β-BeO (5 GPa) was studied in r²SCAN, where its unit-cell parameter a equals 4.572 Å, its unit cell dimension c equals 2.670 Å, its theoretical density equals 2.976 g/cm^3, its average nearest-neighbor distance equals 1.602 Å, its minimum first-shell coordination distance d_min of Be equals 1.602 Å and its longest Be bond length in the first coordination shell equals 1.661 Å. Experimentally, BeO (beta, tetragonal, P42/mnm) at ambient pressure has a density of 2.69 g/cm³. Experimentally, BeO (β, P42/mnm) at ambient pressure has a = 4.75, c = 2.74 Å (high-temperature phase, prepared at 2100 C, X-ray diffraction).